Calculated properties

Calculations on the gas-phase reaction Zr(NHMe)(NMe2)3 → ZrH(NMe2)3 + HN=CH2 with PBE0-D3(BJ) (remark: not checked against measurements) yield a ΔrH(298 K) of 207.6 kJ/mol and a ΔS(298 K, 1 bar) for the reaction of 143 J/(mol K).

Calculations on an interstitial O2 molecule in amorphous In-Ga-Zn oxide (In:Ga:Zn = 10:1:1) (at a site beside a void where it rests at charge 0 as a triplet O2 molecule, with O bonded to no metal, and O bonded to In at 2.43 Å) with r2SCAN (remark: a learned potential made the glass; not checked against measurements, and a related check on crystals missed; one site in one model) yield a charge-state transition level (0/2-) under the CBM of 0.07 eV, a charge-state transition level (0/-) under the CBM of 0.23 eV and a charge-state transition level (-/2-) under the CBM of -0.09 eV.

With scalar-relativistic r2SCAN, we obtain for the isolated neutral V–I diatomic system (lowest electronic state found) an excitation energy from the lowest to the next electron configuration found at 2.2 Å of 0.01 eV.

With r2SCAN, we obtain for an O atom (bonded to 3 In; to 4 In without the defect; 1.82 Å from the defect) at interstitial H (charge -1; as a hydroxyl; nearest metals In at 2.6 Å, In at 2.7 Å, In at 2.8 Å, In at 2.9 Å and In at 3.0 Å) in amorphous In2O3 (remark: such values missed their lab check; a learned potential made the glass; metals trap two of the electrons, and in HSE06 such forms are almost never as stable as charge +1; includes a lasting rearrangement of the glass) a C_Q (e²qQ/h) of ¹⁷O of -2.53 MHz and an asymmetry parameter of the nuclear quadrupole interaction of 0.74.

With r2SCAN+rVV10, we obtain for a Cl atom (bonded to 3 Ir of the surface) of reacted SiCl2 (split into ClSi (on Ir) and Cl (on Ir)) on bare Ir(111) (coverage 0.98 per nm²) (remark: other products may be lower) a shortest adsorbate–surface Cl–Ir distance of 2.46 angstrom, a maximum Cl–Ir bond distance to the substrate of 2.50 angstrom and a height above the topmost non-hydrogen atom of the adsorbate-free surface of 1.9 angstrom.

With HISS, we obtain for the H_i–C_Si center in beta-silicon nitride (net spin 0 μB at charge -1 and 1 μB at charge -2) (remark: it has rearranged away from the named sites; one charge is never the lowest (negative U); one vibration describes it poorly; from an extrapolated curve; such barriers missed their lab check, and real ones can be far lower) a classical barrier to electron trapping by the defect in charge state -1, from configuration-coordinate curves of 0.41 eV, a Marcus barrier for electron capture in charge state -1 of 0.14 eV and an E_b (Marcus), hole capture, q = -2 of 0.83 eV.

Calculations on the reaction [C2H5O]* + Ru(chd)(CO)3 → [C2H5O]Ru(chd)(CO)2* + CO (Ru(chd)(CO)3 = tricarbonyl(1,3-cyclohexadiene)ruthenium) at a full inhibitor layer of ethanol (bound by EtOH → C2H5O* + ½ H2; 5.7 per nm²) on Ru (0001), bare (1.57 nm² cell, gas at 10 Pa) with transition-state theory on optB88-vdW//r2SCAN+rVV10 (remark: not checked against measurements; a spectator ligand has slipped on or left its metal; from a constrained structure, not a true saddle; the top may be a constrained point on the way into the layer; with estimated vibrations) yield a lg(r_net / s⁻¹) per site, competing pathways excluded, T = 150 °C of -27.6, a lg(r_net / s⁻¹) per site, competing pathways excluded, T = 250 °C of -23.0 and a lg(r_net / s⁻¹) per site, competing pathways excluded, T = 350 °C of -19.8.

With RPBE, we obtain for the (101)[010] symmetric tilt grain boundary in C11b WSi2 (pulled along its normal at 0 K with the lateral lattice held, 24-site bicrystal 3.2 Å across at its narrowest with boundaries 12 Å apart) (remark: not checked against measurements) a change in the ideal tensile strength from the perfect crystal's (that being pulled the same way in its smallest cell) of -12.2 %.

With LAK on r2SCAN geometries, we obtain for a Zn atom (bonded to 4 O; 3.43 Å from the defect) at an O vacancy holding one H (charge +1; as H on metal; the missing O was bonded to 1 In and 3 Zn; nearest metals Zn at 1.8 Å, Zn at 2.0 Å, In at 2.2 Å, Zn at 2.6 Å and Ga at 3.3 Å) in amorphous form of InGaZnO4 (remark: such values missed their lab check; a learned potential made the glass) a ⁶⁷Zn NMR quadrupolar coupling parameter C_Q of 19.8 MHz.

Calculations on the reaction MoHCp2* → MoH(Cp)* + (Cp)* on Si-terminated tetragonal MoSi2(112) with RPBE//rev-vdW-DF2 yield a forward barrier E_a,fwd, referenced to the adsorbed reactant of 1.03 eV.

With r2SCAN, we obtain for an O atom (bonded to 3 In and 1 Zn; 3.63 Å from the defect) at interstitial H (charge +1; as a hydroxyl; nearest metals Zn at 2.5 Å, In at 2.5 Å, Ga at 2.6 Å, Zn at 2.7 Å and Zn at 3.0 Å) in amorphous multicomponent oxide with In, Ga and Zn cations in a mole ratio of 5:1:6 (remark: not checked against measurements; a learned potential made the glass; includes a lasting rearrangement of the glass; without the cell's charged background, about 0.2 eV higher per unit of positive charge; with the core hole its sign may differ) an O 1s BE shift (initial state only) vs. mean O BE of the defect-free film of -0.08 eV and an initial-state chemical shift of the O 1s XPS binding energy from the same atom's defect-free value of -0.08 eV.

With r2SCAN+rVV10, we obtain for the reaction B-N + NH3 → B-NH2 + H-N of one molecule with one B-N bond in amorphous sp²-bonded BN (at one 1.46 Å bond picked as typical, with the attacked B bonded to 3 N, and the leaving N to 3 B at angles of 106° and 128° to the bond) (remark: not checked against measurements; the glass is a bond-switching model; other bonds change too; the molecule is no longer intact at the start) an insertion energy of the intact molecule from the gas phase to a site beside the bond in the empty glass of 0.20 eV.

With harmonic transition-state theory on optB88-vdW//rev-vdW-DF2, we obtain for the reaction SiHCl2* → SiCl2* + H* on Si-terminated TiSi(210) (axes b < c < a) (remark: the same calculation in rev-vdW-DF2 missed its lab check on barriers) a 200 °C forward rate constant, log10(k/s⁻¹) of 7.7, a 300 °C forward rate constant, log10(k/s⁻¹) of 8.7, a 400 °C forward rate constant, log10(k/s⁻¹) of 9.4 and a lg(k_rev/s⁻¹) at 300 °C, site-normalised, unit coverages of 10.0.

With r2SCAN, we obtain for SiO2 in P3121 (α-quartz structure, in tension along [10-1-1], other stresses relaxed) (remark: the indices depend on the axes' setting, which may be turned 180° about c from the usual one; past the peak, where the crystal may have given way) a Si-O bond length (most elongated bond of this type) under a tensile strain of 5% of 1.622 angstrom.

Calculations on La_Zn in zinc(II) oxide (ZnO) (with the pure elements as reservoirs) with HSE06 (remark: a hybrid suits this metal reservoir poorly; not checked against measurements) yield an E_form (E_F at midgap) of -4.08 eV, a lowest-formation-energy charge state at midgap of 1 e and an E_form at the VBM (q = +1) of -5.36 eV.

Calculations on a freestanding (111)-oriented monoclinic HfO2 (P21/c) thin film with a thickness of 5 cation layers (with 4 × (O replaced by 2 F) on each face per 49 Å² cell) with one-shot HSE06 on r2SCAN+rVV10 orbitals and geometries (remark: not checked against measurements; the k-mesh can miss a band edge) yield an average ionization potential of the two surfaces of 10.75 eV, a depth of the conduction band minimum below the vacuum level, averaged over both faces of 4.82 eV and a calculated band gap (counting any surface states) of 5.93 eV.